Task: estimate the the learned potential PET-MAD (on structures that it relaxed and DFT didn't) result for Ba3Sr2Nb4O15 [#164] (ion: Cu, by: interstitial).
Answer: activation energy for interstitial copper hopping from a machine-learning force field 1.40 eV